Calculated properties

α-cristobalite SiO2(101) with a single-silanol density of 4.9 nm⁻², reaction Si-O-H* + InMe3 → Si-O-InMe2* + CH4 (next cycle's ligand exchange; following O-H* + SiCl4 → O-SiCl3* + HCl and then O-SiCl3* + H2O → O-SiCl2(OH)* + HCl and then O-SiCl2(OH)* + H2O → O-SiCl(OH)2* + HCl and then O-SiCl(OH)2* + H2O → O-Si(OH)3* + HCl; the grafted Si is bonded to one O of the surface), periodic cell with a 1.63 nm² cross section
functional: transition-state theory on HSE06-D3(BJ)//r2SCAN+rVV10 with a ωB97M-V cluster correction
remark: r2SCAN+rVV10 missed its lab check on barriers
base-10 logarithm of the forward reaction rate (s⁻¹ per vacant site) for the gaseous reactant at 1 Torr and 100 °C: 3.0
base-10 logarithm of the forward reaction rate (s⁻¹ per vacant site) for the gaseous reactant at 1 Torr and 200 °C: 2.5
base-10 logarithm of the forward reaction rate (s⁻¹ per vacant site) for the gaseous reactant at 1 Torr and 300 °C: 2.2
base-10 logarithm of the forward reaction rate (s⁻¹ per vacant site) for the gaseous reactant at 1 Torr and 400 °C: 2.0
decadic logarithm of the unimolecular rate constant (s⁻¹) for reaction of the adsorbed complex at 100 °C: 3.3
decadic logarithm of the unimolecular rate constant (s⁻¹) for reaction of the adsorbed complex at 200 °C: 5.3

a-In–Ga–Zn–O with cation ratio In:Ga:Zn = 2:3:1, O atom (of a hydroxyl; neighbours In at 2.23 Å (which has 6 O), In at 2.26 Å (5 O), In at 2.40 Å (6 O); H at 0.984 Å; 0.98 Å from the defect) at interstitial H (charge +1; as a hydroxyl; nearest metals Ga at 2.5 Å, In at 2.6 Å, In at 2.6 Å, In at 2.8 Å and Zn at 3.2 Å)
functional: LAK with a full core hole on r2SCAN geometries
remark: such values missed their lab check; a learned potential made the glass; includes a lasting rearrangement of the glass
change in oxygen K-edge X-ray absorption onset energy from that of the same atom without the defect: 2.62 eV
change in oxygen K-edge X-ray absorption centroid energy from that of the same atom without the defect: 0.58 eV

monoclinic HfO2 (P21/c), Ti on Hf's site next to interstitial N, net spin 1 μB at charge 0 and 0 μB at charge -1
functional: HISS + one-dimensional multiphonon theory with HSE06 coupling
remark: one charge is never the lowest (negative U); depends on where the coupling is taken; such values missed their lab check badly, and real capture can be far faster
electron capture cross section by direct multiphonon emission at 300 K for the defect in charge state 0: 5e-22 cm²

NiCl on Si-precovered (15.6 nm⁻²), Si-terminated NiSi2(111), simulation cell of 1.15 nm² in the surface plane
functional: rev-vdW-DF2
remark: an adsorbed state may be short-lived
sum of net atomic Bader charges over the adsorbate: -0.95 e
work function change upon adsorption, ΔΦ: 0.06 eV
largest harmonic frequency of the adsorbed species: 281 cm^-1

zinc-blende AlP, zinc interstitial, 1E20 defects/cc, defect charge +2, free-carrier scattering off
functional: HSE06 (partly with r2SCAN force constants) + T-matrix and Boltzmann transport
remark: the same calculation in r2SCAN missed its lab check on dopants that give free carriers; the defect's scattering is probably a little low
lattice thermal conductivity κL at 200 K: 61.3 W m⁻¹ K⁻¹
lattice thermal conductivity κL at 400 K: 34.9 W m⁻¹ K⁻¹
lattice thermal conductivity κL at 600 K: 25.5 W m⁻¹ K⁻¹

amorphous Ga2O3, O atom (bonded to 3 Ga; 2.84 Å from the defect) at interstitial H (charge -1; as a hydroxyl; nearest metals Ga at 2.4 Å, Ga at 2.6 Å, Ga at 2.6 Å, Ga at 2.7 Å and Ga at 2.8 Å)
functional: HSE06 on r2SCAN geometries
remark: such values missed their lab check; a learned potential made the glass; metals trap two of the electrons; includes a lasting rearrangement of the glass
¹⁷O QCC (C_Q): 6.12 MHz

GaN, complex formed by a germanium dopant on a gallium site and a manganese dopant on a gallium site, charge 0, spin 5/2, about C1 symmetry, nucleus: Ga with 4 N at 1.91 to 1.96 Å, 3.18 Å from the atom with the most spin, the higher in isotropic coupling's size of 2 such
functional: HSE06
remark: the isotropic part lacks core polarization
smallest-magnitude principal value of the ⁶⁹Ga hyperfine tensor: 7.81 MHz
gallium-69 hyperfine parameter along the principal axis of second-strongest coupling: 8.51 MHz
largest-magnitude principal value of the ⁶⁹Ga hyperfine tensor: 10.1 MHz

gaseous MgCp(SiH3), name: (cyclopentadienyl)(silyl)magnesium
functional: binary-encounter-Bethe (BEB) theory on G0W0 levels//ωB97X-D3(BJ)
remark: not checked against measurements
70 eV total electron ionisation (EI) cross-section: 19.6 Å²
100 eV total electron ionisation (EI) cross-section: 18.4 Å²
200 eV total electron ionisation (EI) cross-section: 13.9 Å²
500 eV total electron ionisation (EI) cross-section: 7.89 Å²
1000 eV total electron ionisation (EI) cross-section: 4.72 Å²